Computed values

1. Pt4Se3S [P-1]: DFT (r2SCAN) formation energy from the elements -0.41 eV per atom